First-principles data

Task: estimate the r2SCAN+D3(BJ) result for a Zn-for-Ta substitution (Zn_Ta) in 1T-TaS2 (doped with 5.56% zinc) (remark: doubtful: the cells may differ in a second way, such as a distortion that only some of them made, so their differences needn't come from the stated change).
Answer: DOS within ~0.4 eV of EF 0.404 states/eV per atom

Q: What does GGA-PBEsol give for a Zn-for-Al substitution (Zn_Al) (next to 6 Al and 6 Ga) in Al3Ga2 (space group R-3m) (1 in every 21 substituted) (remark: doubtful)?
A: The DOS within ~0.4 eV of EF is 0.360 states/eV per atom.

Task: estimate the GGA-PBEsol result for Hf2YN3 (11-20) (space group P-3m1) (8.1-Å-thick slab).
Answer: surface formation energy 2.76 J m⁻²

Q: What does HSE06 hybrid DFT give for a Rb-for-Cs substitution (Rb_Cs) in Au3K2CsSb2 (space group R-3m) (1 in every 4 substituted)?
A: The computed maximum gap around the Fermi energy is 1.455 eV and the computed energy separation between the highest filled and lowest empty states is 1.455 eV.

Q: What does MACE-MPA-0 (machine-learned potential) give for Si substituting for Al (site 1 of 2) in In4Al2P3As3 (space group P3m1) (1 in 8)?
A: The substitution energy is 1.31 eV.

Q: What does N12 give for a neutral missing Cu atom (v_Cu) in Cu2MgBa2 (space group P4/mbm) (40-atom host supercell) (remark: doubtful: the cells may differ in a second way, such as a distortion that only some of them made, so their differences needn't come from the stated change)?
A: The DOS within ~0.4 eV of EF is 0.735 states/eV per atom.

Task: estimate the PBEsol+DMFT result for Na substituting for Cs (10-fold site) in Cs3MnI5 (space group I4/mcm) (1 in 12).
Answer: largest persistent d-electron local moment in the paramagnet 4.849 μ_B and instantaneous d-shell moment (maximum over sites) 4.864 μ_B

Task: estimate the GGA-PBEsol result for CrHf2Si2 (space group P4/mbm).
Answer: lattice parameter a 6.416 Å, c-axis lattice parameter 3.802 Å, calculated density 9.869 g/cc, mean nearest-neighbour distance 2.497 Å and shortest interatomic contact 2.397 Å

Task: estimate the r2SCAN+rVV10 result for a neutral missing Cd atom (v_Cd) (site 3 of 3) in Cd3MgTe4 (space group Pm) (32-atom host supercell) (remark: doubtful: the moment doesn't fit the electron count, so bands are partly filled on this k-mesh).
Answer: total spin moment ms of the cell 1.25 μ_B and maximum spin magnetic moment on a single atom 0.191 μ_B

Q: What does optB88-vdW give for CuPdZrMg (space group F-43m)?
A: The DOS within ~0.2 eV of EF is 0.821 states/eV per atom and the mean carrier speed at the Fermi energy is 3.819 10⁵ m/s.

Task: estimate the HSE06 hybrid DFT result for a vanadium-for-Mo substitution in Mo2Hg2O7 (space group P2/c) (1 in every 8 substituted) (remark: doubtful: the cells may differ in a second way, such as a distortion that only some of them made, so their differences needn't come from the stated change).
Answer: computed maximum gap around the Fermi energy 2.359 eV

Q: What does GGA-PBEsol give for Cd5STeSe3 (space group Pm)?
A: The alloy formation enthalpy from the Cm parent compounds Cd5STe4 and Cd5SSe4 is 6.022 meV/atom.

Task: estimate the GGA-PBEsol result for neutral O in an interstitial position (O_i) in Ca2Sr3Sb3 (space group P63/mcm) (32-atom host supercell).
Answer: DOS within ~0.4 eV of EF 0.255 states/eV per atom

Task: estimate the PET-OMat-S (machine-learned potential) result for Zn4Pd3Mg2 (space group C2/m).
Answer: polycrystalline shear modulus in the Voigt-Reuss-Hill approximation 33.65 GPa, E_VRH 90.37 GPa, Voigt-Reuss-Hill Poisson ratio ν_VRH 0.343, aggregate compressional wave velocity VP 4.310 km s⁻¹, S-wave velocity of the polycrystalline material 2.108 km s⁻¹ and θD^el 283.7 K

Task: estimate the DFT-LDA result for In3TeSeS2 (space group P-1).
Answer: DOS within ~0.4 eV of EF 0.218 states/eV per atom

Q: What does PBEsol+DMFT give for As substituting for Bi in FeBi2O6 (space group P42/mnm) (1 in 8)?
A: The largest persistent d-electron local moment in the paramagnet is 4.627 μ_B and the instantaneous d-shell moment (maximum over sites) is 4.668 μ_B.